RuCo2NiSi8 in Cm, +4.5% shear, axes [001] and [010]; DFT-r2SCAN; mean density of states in a window of roughly ±0.4 eV centred on EF 0.324 states/eV per atom; shear stress component 3.054 GPa
MnFe2Pt4Ni5 in Pmmm, -2% [100] uniaxial strain; DFT-PBEsol; mean density of states in a window of roughly ±0.4 eV centred on EF 0.879 states/eV per atom; spin polarisation near the Fermi level -30.74 %; largest local spin magnetic moment μ_spin 3.391 μ_B; elastic strain energy 2.933 meV atom⁻¹; applied uniaxial stress (σ > 0 for tension) -3.600 GPa
Ga2BiI in P3m1; rVV10; mean density of states in a window of roughly ±0.4 eV centred on EF 0.348 states/eV per atom
Cr5Te8 in P-3m1, at 2 GPa; r2SCAN+rVV10; mean density of states in a window of roughly ±0.4 eV centred on EF 0.328 states/eV per atom; spin polarisation near the Fermi level 61.07 %; largest local spin magnetic moment μ_spin 3.347 μ_B